Formula & System & Method & Remark & Bader effective charge of oxygen in the ground state [e] & Bader charge of O with the core hole (hole charge included) [e] \\
\hline
dehydrated a-SiO2 (strained, exposed Si sites, 1.4 free OH nm⁻²) & surface O atom (bonded to Si, and to Ga of the adsorbate; 0.8 Å below the adsorbate-free surface's top heavy atom) beside reacted GaEt3 (split into C4H10Ga (on O) and C2H5 (on Si)), adsorbed at an areal density of 0.69/nm² & r2SCAN on r2SCAN+rVV10 geometries & one small patch, and a learned potential made the glass; the surface is metastable, as it has a lower form; other products may be lower & -1.48 & -0.84 \\